Simulation summary

r2SCAN predicts that BN (F-43m, cubic) (in tension along [111], other stresses relaxed) has a bond distance r_B–N (bond with the largest elongation, ε_tensile = 9.5%) of 1.776 Å, a bond distance r_B–N (bond with the largest elongation, ε_tensile = 10%) of 1.793 Å, a bond distance r_B–N (bond with the largest elongation, ε_tensile = 10.6%) of 1.817 Å, a bond distance r_B–N (bond with the largest elongation, ε_tensile = 11.2%) of 1.843 Å and a bond distance r_B–N (bond with the largest elongation, ε_tensile = 12.5%) of 1.937 Å.